[r2SCAN] Ir2SnGe (space group P21/c): bare plasma frequency ω_pl = 4.09 eV, v_F,rms = 5.40 ×10⁵ m/s, resistivity–mean free path product (ρλ) = 17.0 ×10⁻¹⁶ Ω m², minimum plasma frequency = 3.11 eV, largest intraband plasma frequency = 5.22 eV, ρλ along the most favorable axis = 11.4 ×10⁻¹⁶ Ω m²